Task: estimate the r2SCAN+rVV10 result for gallium(III) telluride in #12.
Answer: energy above the convex hull 101 meV/atom, E_coh per atom 3.00 eV atom⁻¹, volumetric mass density 5.51 g/cm3 and heat of formation with spin-orbit effects included -0.277 eV atom⁻¹
Experimentally, Ga2Te3 (F-43m) has a cohesive energy of 3.04 eV per atom (heats of formation) and a formation enthalpy of -193 kJ/mol (298 K, calorimetry). Experimentally, Ga2Te3 (α, F-43m) has a density of 5.57 g/cm³ (300 K).

Q: What does r²SCAN give for TiRuRhSb in I-4m2?
A: The electron occupation of the 5s subshell per antimony atom is 1.4, the mean energy of the filled antimony 5s states measured from the Fermi level is -11.41 eV, the electron occupation of the 5p subshell per antimony atom is 3.4 and the mean energy of the filled antimony 5p states measured from the Fermi level is -5.24 eV.